* near-interface C_O plus H in an a-HfO2/a-InGaZnO4 stack, 3.1 Å deep in a-InGaZnO4, measured from interface 1: DFT (r2SCAN) (remark: one site in one model; the passivant doesn't stay bonded at the defect; its depth differs with its charge; this method missed its lab check) equilibrium O-H bond length, charge state +7 0.968 angstrom, harmonic O-H stretch wavenumber, charge state +7 3705 cm^-1, anharmonic O–H stretch-mode frequency at charge state +7 3517 cm^-1, harmonic O-D stretch wavenumber at charge state +7 2698 cm^-1, anharmonic O-D stretching frequency, charge state +7 2597 cm^-1
* P replacing one Si atom near the interface of the Si4O5N2/Si(001) stack after H addition, d_int = 1.0 Å (in Si, from interface #1): DFT (r2SCAN) (remark: one site in one model; this method missed its lab check) equilibrium O-H bond length, charge state 0 0.980 angstrom, harmonic O-H stretch wavenumber, charge state 0 3351 cm^-1, anharmonic O–H stretch-mode frequency at charge state 0 3026 cm^-1, harmonic O-D stretch wavenumber at charge state 0 2439 cm^-1, anharmonic O-D stretching frequency, charge state 0 2269 cm^-1